tetragonal Ca4LiNaSb2O2 (I4/mmm, No. 139) | r²SCAN+rVV10 | net moment: 0.00 μB per atom
trigonal Al4AgY3Ba4O15 (P3m1, No. 156) | r2SCAN meta-GGA | net moment: 0.00 μB per atom
Al6WO12 (R-3) | r2SCAN meta-GGA | net moment: 0.00 μB per atom
TlCu3In6SiTe13 (P1) | r2SCAN meta-GGA | net moment: 0.00 μB per atom
monoclinic Sc2YbBa2S6 (C2/c, No. 15) | r2SCAN meta-GGA | net moment: 0.00 μB per atom
rhombohedral Hf2MgH6 (R-3m, No. 166) | r2SCAN meta-GGA | net moment: 0.00 μB per atom
tetragonal Ag4Pd5Sm (P4/mmm, No. 123) | r2SCAN meta-GGA (remark: 4f moments left out) | net moment: 0.00 μB per atom
orthorhombic Ca2TeI2 (Immm, No. 71) | HSE06+D3 | net moment: 0.00 μB per atom
CsSrAsO3 (P21/c) | r2SCAN meta-GGA | net moment: 0.00 μB per atom
trigonal Cd3Mg5Ag2I18 (P321, No. 150) | r²SCAN+rVV10 | net moment: 0.00 μB per atom
monoclinic ZnHgCuAgBr6 (P2, No. 3) | r²SCAN+rVV10 | net moment: 0.00 μB per atom
Tl2BiInS4 (C2/m) | r2SCAN meta-GGA | net moment: 0.00 μB per atom
tetragonal Ta2Th2ON4S2 (I4/mmm, No. 139) | r2SCAN meta-GGA | net moment: 0.00 μB per atom
cubic MoCu3O6 (Ia-3, No. 206) | r²SCAN+U | net moment: 0.00 μB per atom
CsYZnTe3 (Cmcm) | r2SCAN meta-GGA | net moment: 0.00 μB per atom
K3NaMg2Si2O8 (Pca21) | r²SCAN+rVV10 | net moment: 0.00 μB per atom